Simulation summary

At the ωB97M-V//r2SCAN+rVV10 level, the reaction SiH2Cl2(g) → SiH2Cl* + Cl* (dissociative adsorption) at the two atoms of one dimer (bare Ge and bare Ge) on otherwise H-covered Si(001) with a (2×1) reconstruction (2.36 nm² cell) (remark: r2SCAN+rVV10 missed its lab check on barriers) shows a barrier height referenced to the adsorbed state of 0.42 eV, a relative energy of the transition state (zero = separated reactants) of -0.10 eV, a reverse reaction barrier of 1.69 eV and an overall kinetic barrier (largest cumulative energy climb between any state and a later one) of 0.42 eV. According to ωB97M-V//r2SCAN+rVV10 with a CCSD(T) cluster correction, the reaction SiH4(g) + H* → SiH3* + H2(g) (exchange with a surface group; the molecule's Si atom gives one of its own H atoms to the leaving group, and takes the surface's) at a surface Si atom on H-terminated Si(001)-(2×1) under +3.0% in-plane strain (2.51 nm² cell) (remark: not checked against measurements) has a barrier height referenced to the adsorbed state of 2.52 eV, a relative energy of the transition state (zero = separated reactants) of 2.24 eV, an energy barrier of the reverse surface reaction, from adsorbed products of 2.39 eV and an energetic span δE, max(E<sub>j</sub> − E<sub>i</sub>) with state j after state i, desorption included of 2.52 eV. According to rev-vdW-DF2//r2SCAN+rVV10, the reaction O-SiH2(NEt2)* → O-SiH2(NHEt)* + CH2=CH2 (alkene elimination; following O-H* + SiH2(NEt2)2 → O-SiH2(NEt2)* + HNEt2; the grafted Si is bonded to one O of the surface) on amorphous SiO<sub>2</sub> with 4.1 OH/nm² (1.45 nm² cell) (remark: not checked against measurements; one patch of a glass that a learned potential made) has an E<sub>a</sub> of 1.82 eV and an energy barrier of the reverse surface reaction, from adsorbed products of 0.89 eV.